{"compound": "monoclinic CaGa4(010) surface", "space_group": "C2/m, No. 12", "system": "9.1 Å film", "method": "r2SCAN+SOC", "workfunction [eV]": 4.07}
{"compound": "cubic YAuAgIn(110) surface", "space_group": "F-43m, No. 216", "system": "4.9 Å film", "method": "r2SCAN+rVV10", "workfunction [eV]": 3.88}
{"compound": "HfAgZn", "space_group": "P-6m2", "system": "(11-20) surface, 4.5 Å film", "method": "GGA-PBEsol", "workfunction [eV]": 4.38}
{"compound": "NiPt", "system": "slab model of the (001) surface, about 8 Å thick, with Co for the outermost Ni", "method": "r²SCAN", "workfunction [eV]": 5.21}
{"compound": "ScTaGa", "space_group": "P4/nmm", "system": "(100) surface, 9.7 Å film", "method": "PBEsol+SOC", "workfunction [eV]": 3.70}
{"compound": "Ru4Ir4Ni", "space_group": "I4/mmm", "system": "(110) surface, 11.3 Å film", "method": "vdW-DF3-opt2", "workfunction [eV]": 5.54}
{"compound": "cubic Cs2BiF6(111) surface", "space_group": "Fm-3m, No. 225", "system": "16.1 Å film", "method": "r2SCAN+SOC", "workfunction [eV]": 5.59}
{"compound": "orthorhombic Ni3Cu2Ga(100) surface", "space_group": "Cmmm, No. 65", "system": "11.0 Å film", "method": "r2SCAN+rVV10", "workfunction [eV]": 4.89}
{"compound": "tetragonal ordered Ba0.5Ca0.5(100) surface", "space_group": "P4/nmm, No. 129", "system": "14.0 Å film", "method": "r²SCAN", "workfunction [eV]": 2.49}
{"compound": "monoclinic NiAu2(001) surface", "space_group": "C2/m, No. 12", "system": "20.1 Å film", "method": "HSE", "remark": "doubtful", "workfunction [eV]": 4.63}
{"compound": "tetragonal BaCoSi(100) surface", "space_group": "P4/nmm, No. 129", "system": "5.8 Å film", "method": "r²SCAN", "workfunction [eV]": 2.08}
{"compound": "rhombohedral CoPt4(10-11) surface", "space_group": "R-3m, No. 166", "system": "9.4 Å film", "method": "GGA-PBEsol", "workfunction [eV]": 5.49}
{"compound": "Ti2Pt2In", "system": "slab model of the (100) surface, about 7 Å thick (on the ordered crystal's own axes), with Pd for the outermost Pt", "method": "HSEsol", "workfunction [eV]": 3.95}
{"compound": "monoclinic CaAu3Sn3(010) surface", "space_group": "P2_1/m, No. 11", "system": "9.4 Å film", "method": "LDA", "workfunction [eV]": 4.28}
{"compound": "tetragonal RhSn4(110) surface", "space_group": "I4_1/acd, No. 142", "system": "8.9 Å film", "method": "SG4", "workfunction [eV]": 4.17}
{"compound": "C40 NbSi2(11-20) surface", "system": "8.7 Å film", "method": "GGA-PBEsol", "workfunction [eV]": 4.20, "observed": "NbSi2 (P6222): work function = 4.18 eV (298 K)"}